Q: What does MACE-MPA-0 (machine-learned potential) give for a neutral Li interstitial (Li$_{\mathrm{i}}$) in YIn$_{6}$GaN$_{8}$ in P$\bar{4}$2m (32-atom cell, chemical potentials of the pure elements)?
A: The defect formation energy is -0.10 eV.

Q: What does HISS+SOC give for the (010) face of ZnSnAsSb in Cc (12.9 Å slab)?
A: The calculated band gap is 0.84 eV.

Task: estimate the rVV10 result for a two-dimensional crystal of WMo$_{2}$S$_{6}$ in Cm (2-layer).
Answer: calculated band gap 1.06 eV

Task: estimate the DFT-PBEsol result for a W-for-Al substitution (WAl) in delafossite copper aluminum oxide in R$\bar{3}$m (substituted fraction x = 1/13).
Answer: substitution energy 6.27 eV

Task: estimate the DFT (LDA) result for the (100) surface of Sc2ZrIn in I-4m2 (8.7 Å film).
Answer: calculated band gap 0.00 eV

Q: What does DFT-PBEsol give for Au$_{7}$In$_{2}$Ga$_{2}$ in C2/m?
A: The elastic Debye temperature is 150.3 K.

Task: estimate the r2SCAN+rVV10 result for an Au-for-Ni substitution (AuNi) in nickel oxide (NiO) in Fm$\bar{3}$m (x_Au = 6.25%) (remark: not the ground state).
Answer: net spin moment of the cell 29 μB and largest spin moment on one atom 1.701 μB

Task: estimate the r2SCAN+D3(BJ) result for a two-dimensional crystal of TaFeTe$_{2}$ in P3m1 (3-layer).
Answer: mean distance to the nearest neighbour 2.544 Å, height between the outermost atoms 17.24 Å and mean spacing of the layers 6.838 Å